Formula, Space group, Functional, Result
WSrBa2O6, "P21/c, monoclinic", r2SCAN, magnitude of e²qQ/h at the Sr site 14.0 MHz; highest NQR transition frequency for Sr 2.24 MHz; main component Vzz of the EFG tensor at W 2.00 ×10²¹ V/m²; electric field gradient asymmetry η at the tungsten nucleus 0.89
Ru2InSr6O12, "C2/m, monoclinic", r2SCAN, magnitude of e²qQ/h at the Ru site 52.8 MHz; highest NQR transition frequency for Ru 15.1 MHz
ZrV2Ru3, P4/mmm, r2SCAN, magnitude of e²qQ/h at the V site 1.94 MHz; highest NQR transition frequency for V 0.415 MHz
Zn3Au2NiHf3, "P-62m, hexagonal", r2SCAN, magnitude of e²qQ/h at the Ni site 1.71 MHz; highest NQR transition frequency for Ni 0.853 MHz; main component Vzz of the EFG tensor at Zn 1.42 ×10²¹ V/m²; electric field gradient asymmetry η at the zinc nucleus 0.97; magnitude of e²qQ/h at the Zn site 4.19 MHz; highest NQR transition frequency for Zn 1.11 MHz
Ga2CuRuLa, "P4/nmm, tetragonal", r2SCAN, magnitude of e²qQ/h at the Ru site 134 MHz; highest NQR transition frequency for Ru 40.3 MHz; main component Vzz of the EFG tensor at Cu -0.75 ×10²¹ V/m²; electric field gradient asymmetry η at the copper nucleus 0.00; magnitude of e²qQ/h at the Cu site 3.99 MHz; highest NQR transition frequency for Cu 2.00 MHz
UTlO3Cl, "P21/m, monoclinic", r2SCAN+rVV10, magnitude of e²qQ/h at the Cl site 10.9 MHz; highest NQR transition frequency for Cl 5.53 MHz
Na2MgTe2, Ibam, r2SCAN+rVV10, magnitude of e²qQ/h at the Mg site 2.40 MHz; highest NQR transition frequency for Mg 0.705 MHz; main component Vzz of the EFG tensor at Te -9.79 ×10²¹ V/m²; electric field gradient asymmetry η at the tellurium nucleus 0.89
Al4FeLa2Ge2, "I4/mmm, tetragonal", r2SCAN, magnitude of e²qQ/h at the Ge site 13.7 MHz; highest NQR transition frequency for Ge 2.27 MHz
Al3FeY3Ge2, "P-62m, hexagonal", r2SCAN, magnitude of e²qQ/h at the Al site 9.41 MHz; highest NQR transition frequency for Al 2.81 MHz; main component Vzz of the EFG tensor at Ge -8.05 ×10²¹ V/m²; electric field gradient asymmetry η at the germanium nucleus 0.00; magnitude of e²qQ/h at the Ge site 38.1 MHz; highest NQR transition frequency for Ge 6.36 MHz
W2MoMnB4, Pmm2, r2SCAN, magnitude of e²qQ/h at the Mn site 12.5 MHz; highest NQR transition frequency for Mn 3.75 MHz
Zn2Cu2Ba3P4, "P-3m1, trigonal", r2SCAN, magnitude of e²qQ/h at the Zn site 1.09 MHz; highest NQR transition frequency for Zn 0.327 MHz
potassium strontium vanadate (KSrVO4), "P212121, orthorhombic", r2SCAN, magnitude of e²qQ/h at the Sr site 36.7 MHz; highest NQR transition frequency for Sr 5.76 MHz; main component Vzz of the EFG tensor at V -1.90 ×10²¹ V/m²; electric field gradient asymmetry η at the vanadium nucleus 0.93; magnitude of e²qQ/h at the V site 2.39 MHz; highest NQR transition frequency for V 0.465 MHz